Simulation summary

compound & symmetry & system & theory & remark & result \\
\hline
zinc-blende InP & F-43m & interstitial K, with the pure elements as reservoirs & rev-vdW-DF2 with HSE06 band edges & a lower state may be missing; not checked against measurements & formation energy (E$_{F}$ = E$_{g}$/2) 1.43 eV; energetically most favorable charge state, Fermi level halfway between VBM and CBM 1 e \\
InGaZnO4 & P2/m & Pt on Ga's site, Ga and Zn ordered in rows, charge +2, spin 1/2, about C1 symmetry, nucleus: Zn with 4 O at 1.94 to 2.10 Å, 3.51 Å from the atom with the most spin & PBEsol on HSE06 geometries & - & C$_{Q}$(⁶⁷Zn) 27.8 MHz; integrated spin magnetization in the atom's Voronoi volume 0.017 electrons \\
H-covered Si(001)-2×1, with one P atom just under the site & - & reaction PH3(g) + H* → PH2* + H2(g) (exchange with a surface group; the two bonds swap partners) at a surface Si atom, 2.36 nm² cell & rev-vdW-DF2//r2SCAN+rVV10 & not checked against measurements & adsorption energy prior to reaction, negative for binding -0.22 eV; energy change on going from the separated reactants to the separated products -0.32 eV; E(adsorbed products) − E(separated reactants), before desorption -0.36 eV; energy required to desorb the gaseous product 0.04 eV \\
the gas-phase reaction MoH2Cp2 → MoCp2 + H2 & - & - & r2SCAN-D4//ωB97M-V & the same calculation in ωB97M-V missed its lab check on main-group barriers; a bond opens before this saddle, over an unknown barrier; the products need a change of spin & ΔH‡ at 298 K for one step 155.5 kJ mol⁻¹ \\
NiCl$_{2}$ surface with (10$\bar{1}$4) orientation & - & top Ni atom (originally bonded to 5 Cl) carrying 2 acac (the surface has 2 Cl fewer), periodic surface cell, 1.44 nm² in area & r2SCAN+rVV10 & - & Bader charge on Ni 1.27 e; total ligand charge from Bader analysis -1.28 e; outward movement of the Ni atom 0.29 Å; bond length from the Ni atom to its nearest bonded surface atom 2.36 Å; number of unbroken bonds between the Ni atom and the surface 3 \\
gaseous IrCp(CO)(SMe2) & - & name: carbonyl(cyclopentadienyl)(dimethyl sulfide)iridium & ωB97X-D3(BJ) & - & length of the shortest bond between central Ir and ligand C 1.823 Å; maximum Ir–C distance (central atom to ligand) 2.291 Å; Ir–S separation 2.262 Å; C–Ir–Cp bond angle 141 degrees; C–Ir–S valence angle 90 degrees; Cp–Ir–S bond angle 129 degrees \\
a 4-atom Pt cluster on monolayer h-BN & - & unreacted with the surface & DFT (PBEsol) & the same calculation in r2SCAN+rVV10 missed its lab check; a much lower form may have been missed; the flat form may be barely stable, or a saddle & energy of the heaped or upright form less the flat-lying form -2.29 eV \\
C & Fd$\bar{3}$m, #227 & lattice vacancy, spin state with total moment 1 μB for defect charge +1 and 0 μB for defect charge 0 & hybrid DFT (HSE06) & the spin is unsure; may be a broken-symmetry spin state & (+/0) level relative to the valence band maximum 0.77 eV; (+/0) level's depth below the conduction band minimum 4.53 eV \\